{"compound": "monoclinic AlCo2LaO5", "space_group": "#15", "method": "r2SCAN+U", "calculated band gap [eV]": 2.91}
{"compound": "AcS2", "space_group": "C2/m", "method": "HSE06", "calculated least direct gap [eV]": 2.21}
{"compound": "rhombohedral TaZn2Y2N5", "space_group": "#166", "method": "r2SCAN", "magnetic moment [μB/atom]": 0.00}
{"compound": "alpha-PbO2-type GeO2", "method": "r2SCAN", "density [g/cm³]": 6.35, "cohesive energy [eV/atom]": 4.97, "experiment": "GeO2 (phase not stated): cohesive energy 5.01 eV per atom (heats of formation); GeO2 (α): density 6.239 g/cm³"}
{"compound": "hexagonal Zn6Ta2Ba", "space_group": "#187", "system": "spin polarization neglected", "method": "r2SCAN", "density [g/cm³]": 8.23, "cohesive energy [eV/atom]": 3.04, "states at Fermi level [per eV per atom]": 0.541}
{"compound": "orthorhombic Nb2InBaN5", "space_group": "#62", "method": "r2SCAN+rVV10", "volume [Å³/atom]": 16.0}
{"compound": "LiHfPtAl", "space_group": "F-43m", "system": "(110) surface", "method": "r2SCAN", "work function [eV]": 3.38}
{"compound": "HfCrSn2", "space_group": "P4/nmm", "method": "r2SCAN", "density [g/cm³]": 9.37, "energy above competing phases [meV/atom]": 31, "cohesive energy [eV/atom]": 4.26, "states at Fermi level [per eV per atom]": 0.34}
{"compound": "monoclinic W4Ir4Au7AgSe24", "space_group": "#11", "system": "spin polarization neglected", "method": "r2SCAN+rVV10", "formation energy [eV/atom]": -0.28}
{"compound": "tetragonal Ni4ScS2", "space_group": "#136", "method": "r2SCAN", "volume [Å³/atom]": 12.1}
{"compound": "tetragonal TiF2", "space_group": "#136", "method": "r2SCAN", "bulk modulus [GPa]": 99}
{"compound": "tetragonal MnThAsN", "space_group": "#129", "method": "r2SCAN", "magnetic moment [μB/atom]": 0.00}
{"compound": "orthorhombic SnCrSrAs2", "space_group": "#57", "method": "r2SCAN", "volume [Å³/atom]": 24.6}
{"compound": "rhombohedral InRuCa2", "space_group": "#166", "method": "r2SCAN", "magnetic moment [μB/atom]": 0.00}
{"compound": "trigonal RuAgS3", "space_group": "#156", "method": "r2SCAN+rVV10", "volume [Å³/atom]": 17.6}
{"compound": "tetragonal Fe5Sc4Gd", "space_group": "#83", "method": "r2SCAN", "formation energy [eV/atom]": 0.09}